Simulation summary

Ni3Fe [I4/mmm], dilute Sb impurity / r2SCAN (remark: it replaces Fe) / solution energy at the solubility limit 0.75 eV / ΔV on adding the solute 7.6 Å³ per solute atom
Pb0.745Ca0.255S [Fm-3m], substitutionally disordered alloy / r2SCAN+rVV10 / enthalpy of mixing 11.8 meV atom⁻¹ / enthalpic interaction parameter 0.125 eV per shared site / crystal density 6.42 g/cc / excess volume relative to Vegard's law 0.5 %